Computed values

ordered CaW0.5Mo0.5O4 (C2), +1% biaxial strain parallel to (010), zero out-of-plane strain / PBE / mean nearest-neighbour distance 1.917 Å / minimum first-shell distance around O 1.761 Å / first-shell O bond distance (max.) 1.938 Å
Cd3Pd3Sb2 (Pm), ε_biax = +2% in the (010) plane / LDA / calculated electronic band gap 0.00 eV